First-principles data

1. Na$_{2}$FrAsS$_{4}$(100) [#121], d$_{slab}$ = 3.6 Å: HISS calculated lowest direct band-gap energy E$_{dir}$ 3.456 eV
2. Ag$_{2}$TeO$_{3}$(001) [#14], d$_{slab}$ = 7.2 Å: HSE06 hybrid DFT calculated bandgap 2.8 eV
3. HgZnMg$_{2}$Se$_{2}$Te$_{2}$ [#38]: DFT-LDA (remark: doubtful: it includes the strain energy of another functional's geometry) formation energy from the elements -0.7 eV atom⁻¹
4. SnFeMn$_{2}$(110) [#216], d$_{slab}$ = 8.4 Å: rMS-RPBEl (remark: doubtful: it includes the strain energy of another functional's geometry) E$_{surf}$ 0.9 J m⁻²